Crystal & Space group & System & Theory & Remark & Calculated smallest direct gap [eV] \\
\hline
(100) Sb$_{2}$OS$_{2}$ surface & Cmc2$_{1}$ & t$_{film}$ = 5.8 Å & PBEsol & doubtful: the cells may differ in a second way, such as a distortion that only some of them made, so their differences needn't come from the stated change & 0.769 \\